First-principles data

When ScZnSb2 (Cm) is calculated with r²SCAN, the absorption cross section per particle volume (C_abs/V) for a small sphere immersed in water, 400 to 700 nm is 14 μm²/μm³ and the absorption cross section per particle volume (C_abs/V) for a small sphere immersed in water, 700 to 1350 nm is 4.4 μm²/μm³.
We ran r²SCAN on Ru4PtGa5 (P4/mmm) and found that its absorption cross section per particle volume (C_abs/V) for a small sphere immersed in water, 400 to 700 nm is 17 μm²/μm³ and its absorption cross section per particle volume (C_abs/V) for a small sphere immersed in water, 700 to 1350 nm is 9.6 μm²/μm³.
We ran r²SCAN on Sc4NiRu2Zn (R-3m) and found that its absorption cross section per particle volume (C_abs/V) for a small sphere immersed in water, 400 to 700 nm is 17 μm²/μm³ and its absorption cross section per particle volume (C_abs/V) for a small sphere immersed in water, 700 to 1350 nm is 6.1 μm²/μm³.
When FePtO4 (Cmmm) is calculated with r²SCAN+U, the absorption cross section per particle volume (C_abs/V) for a small sphere immersed in water, 400 to 700 nm is 8.3 μm²/μm³ and the absorption cross section per particle volume (C_abs/V) for a small sphere immersed in water, 700 to 1350 nm is 12 μm²/μm³.
When Pd8Se2S (C2/m) is calculated with r²SCAN, the absorption cross section per particle volume (C_abs/V) for a small sphere immersed in water, 400 to 700 nm is 16 μm²/μm³ and the absorption cross section per particle volume (C_abs/V) for a small sphere immersed in water, 700 to 1350 nm is 5.0 μm²/μm³.
We ran r²SCAN on Ta3Mn (Immm) and found that its absorption cross section per particle volume (C_abs/V) for a small sphere immersed in water, 400 to 700 nm is 11 μm²/μm³ and its absorption cross section per particle volume (C_abs/V) for a small sphere immersed in water, 700 to 1350 nm is 3.5 μm²/μm³.
When HfNi4Al3 (P4/mmm) is calculated with r²SCAN, the absorption cross section per particle volume (C_abs/V) for a small sphere immersed in water, 400 to 700 nm is 16 μm²/μm³ and the absorption cross section per particle volume (C_abs/V) for a small sphere immersed in water, 700 to 1350 nm is 7.8 μm²/μm³.
When Rh3AgZn4 (P4/mmm) is calculated with r²SCAN, the absorption cross section per particle volume (C_abs/V) for a small sphere immersed in water, 400 to 700 nm is 21 μm²/μm³ and the absorption cross section per particle volume (C_abs/V) for a small sphere immersed in water, 700 to 1350 nm is 5.8 μm²/μm³.
When TiNiB (Cmcm) is calculated with r²SCAN, the absorption cross section per particle volume (C_abs/V) for a small sphere immersed in water, 400 to 700 nm is 11 μm²/μm³ and the absorption cross section per particle volume (C_abs/V) for a small sphere immersed in water, 700 to 1350 nm is 5.0 μm²/μm³.
When CuNbS3 (Cmcm) is calculated with r²SCAN, the absorption cross section per particle volume (C_abs/V) for a small sphere immersed in water, 400 to 700 nm is 8.7 μm²/μm³ and the absorption cross section per particle volume (C_abs/V) for a small sphere immersed in water, 700 to 1350 nm is 2.4 μm²/μm³.
When Ca4Au5Zn2 (P2/m) is calculated with r²SCAN, the absorption cross section per particle volume (C_abs/V) for a small sphere immersed in water, 400 to 700 nm is 26 μm²/μm³ and the absorption cross section per particle volume (C_abs/V) for a small sphere immersed in water, 700 to 1350 nm is 7.7 μm²/μm³.
When SrAg3Au8 (R3m) is calculated with r²SCAN, the absorption cross section per particle volume (C_abs/V) for a small sphere immersed in water, 400 to 700 nm is 26 μm²/μm³ and the absorption cross section per particle volume (C_abs/V) for a small sphere immersed in water, 700 to 1350 nm is 4.1 μm²/μm³.
When TiIrPdZn (I-4m2) is calculated with r²SCAN, the absorption cross section per particle volume (C_abs/V) for a small sphere immersed in water, 400 to 700 nm is 11 μm²/μm³ and the absorption cross section per particle volume (C_abs/V) for a small sphere immersed in water, 700 to 1350 nm is 4.6 μm²/μm³.
We ran r²SCAN on Ca2PtAlO6 (P2_1/c) and found that its absorption cross section per particle volume (C_abs/V) for a small sphere immersed in water, 400 to 700 nm is 3.1 μm²/μm³ and its absorption cross section per particle volume (C_abs/V) for a small sphere immersed in water, 700 to 1350 nm is 7.1 μm²/μm³.
When CaRh3Si2 (P6/mmm) is calculated with r²SCAN, the absorption cross section per particle volume (C_abs/V) for a small sphere immersed in water, 400 to 700 nm is 23 μm²/μm³ and the absorption cross section per particle volume (C_abs/V) for a small sphere immersed in water, 700 to 1350 nm is 3.6 μm²/μm³.
When AgTeSe2 (Pmn21) is calculated with r²SCAN+rVV10, the absorption cross section per particle volume (C_abs/V) for a small sphere immersed in water, 400 to 700 nm is 12 μm²/μm³ and the absorption cross section per particle volume (C_abs/V) for a small sphere immersed in water, 700 to 1350 nm is 12 μm²/μm³.